First-principles data

| Formula | Space group | Case | Theory | Remark | Result |
|---|---|---|---|---|---|
| monoclinic Cu$_{2}$MgO$_{8}$P$_{2}$ | C2 | neutral Cu-site vacancy (V$_{Cu}$) (site 1 of 2), pure-element reservoirs, 52-atom supercell | DFT (PBEsol) | doubtful: two programs disagree under PBEsol | E$_{form}$ 1.5 eV |
| triclinic Ca$_{2}$MoN$_{3}$ | P$\bar{1}$ | (100) face, 9.8-Å-thick slab | vdW-DF-C09 | - | calculated band gap 0.7 eV |
| orthorhombic ordered Cd$_{0.5}$Hg$_{0.5}$Se$_{0.25}$Te$_{0.75}$ | Pmm2 | Te-site As (As$_{Te}$) (site 1 of 2), substitution level 1/12 | vdW-DF3-opt2 | doubtful: it includes the strain energy of another functional's geometry | substitution energy 1.0 eV |
| monoclinic AuNiY | P2$_{1}$/c | (001) face, 13.7-Å-thick slab | DFT (PBEsol) | - | DOS within ~0.2 eV of E$_{F}$ 0.673 states/eV per atom |
| NiRu$_{2}$Sc$_{3}$Sn$_{3}$ | - | thin film exposing the (10$\bar{1}$0) face, thickness: approx. 13 Å, indexing: ordered cell, substitution: Hf for outermost Sc | HSE06 hybrid DFT | - | E$_{vac}$ − E$_{F}$ 4.2 eV |
| trigonal HfIr$_{2}$Sc$_{2}$ | P$\bar{3}$m1 | (11$\bar{2}$0) face, 4.5-Å-thick slab | optB88-vdW | - | E$_{vac}$ − E$_{F}$ 3.7 eV |
| monoclinic B$_{2}$S$_{4}$Sr | Cc | S-site N (N$_{S}$) (site 2 of 4), substitution level 1/24 | HISS | doubtful: the cell isn't fully relaxed | calculated largest E$_{g}$ near the Fermi energy 2.772 eV; calculated electronic gap between occupied and empty levels 2.772 eV; total magnetic moment per cell 1 μ_B; maximum atom-resolved spin moment 0.494 μ_B |
| wurtzite-derived N$_{3}$PZn$_{2}$ | - | - | WC | - | atomic volume 11 Å3/atom |
| triclinic AsNbO$_{4}$ | P$\bar{1}$ | - | HSE06 hybrid DFT | - | calculated largest E$_{g}$ near the Fermi energy 3.806 eV; calculated electronic gap between occupied and empty levels 3.806 eV |
| cubic AuBi | Fm$\bar{3}$m | (110) face, 14.4-Å-thick slab | DFT (PBEsol) | - | surface energy 0.6 J/m² |
| monoclinic FeSe$_{2}$Tl | C2/m | (100) face, 5.1-Å-thick slab | HSE06 hybrid DFT | doubtful | ionization potential (IP) 4.7 eV |
| CsCl-type RuV | - | vanadium-site Al (Al$_{V}$), substitution level 1/16 | HSEsol | doubtful | DOS within ~0.4 eV of E$_{F}$ 0.896 states/eV per atom |
| orthorhombic AsGa$_{3}$Pt$_{4}$Sr$_{2}$ | C222 | neutral Pt self-interstitial (Pt$_{i}$), pure-element reservoirs, 30-atom supercell | SevenNet-0 (machine-learned potential) | doubtful: it relaxed to a cell whose proportions differ from the given one's by over 8% | E$_{form}$ 0.1 eV |
| trigonal Br$_{4}$Sb$_{4}$SeTe$_{3}$ | P3m1 | - | HSE06+D3 | - | atomic volume 33 Å3/atom |
| rhombohedral AlBa$_{2}$Ir | R3m | - | DFT (PBEsol) | - | DOS within ~0.4 eV of E$_{F}$ 0.924 states/eV per atom |
| orthorhombic lutetium scandate (LuScO$_{3}$) | Pnma | (100) face, 11.3-Å-thick slab | r2SCAN+rVV10 | - | calculated band gap 3.6 eV |
| monoclinic ordered Pb$_{4}$Se$_{1.5}$S$_{1.5}$ | C2/m | - | r2SCAN meta-GGA | - | DOS within ~0.4 eV of E$_{F}$ 0.356 states/eV per atom |
| chalcopyrite Sb$_{2}$SiZn | - | (110) face, 12.8-Å-thick slab | HSE06 hybrid DFT | - | EA 4.4 eV |
| Ga3AlP2As2 | Pm | C substituting for P (next to 4 Ga), 1 in 8 | HSE06 hybrid DFT | - | calculated largest E$_{g}$ near the Fermi energy 1.836 eV; calculated electronic gap between occupied and empty levels 0.000 eV |
| triclinic ordered Mg$_{0.4}$Cd$_{0.2}$Zn$_{0.4}$Se | P1 | neutral Mg-site vacancy (V$_{Mg}$) (site 2 of 2), pure-element reservoirs, 30-atom supercell | DFT (PBEsol) | - | E$_{form}$ 4.9 eV |
| tetragonal AlIn$_{2}$Zr$_{3}$ | P4/mmm | Al-site Tl (Tl$_{Al}$), substitution level 1/4 | DFT (PBEsol) | - | DOS within ~0.4 eV of E$_{F}$ 0.683 states/eV per atom |
| Co$_{6}$V$_{7}$ | - | thin film exposing the (10$\bar{1}$1) face, t ≈ 8 Å, outermost Co atoms replaced with Rh | DFT (PBEsol) | doubtful: the cells may differ in a second way, such as a distortion that only some of them made, so their differences needn't come from the stated change | DOS within ~0.2 eV of E$_{F}$ 1.364 states/eV per atom; spin polarisation of the electronic states near the Fermi level -4.56 %; maximum atom-resolved spin moment 1.122 μ_B |
| monoclinic Cu$_{3}$Ni$_{2}$Y$_{2}$ | C2/m | - | DFT (PBEsol) | - | atomic volume 16 Å3/atom |
| monoclinic AlCsSe$_{2}$ | C2/c | (001) face, 22.2-Å-thick slab | HSE06 hybrid DFT | - | ionization potential (IP) 5.7 eV |